compound, system, theory, mixing enthalpy ΔH_mix with respect to Bi2Se2Te and Sb2Se2Te in the same 2D structure [meV per atom]
Bi3SbSe4Te2, 2D sheet, PET-MAD-S 1.6 (machine-learned potential), -0.237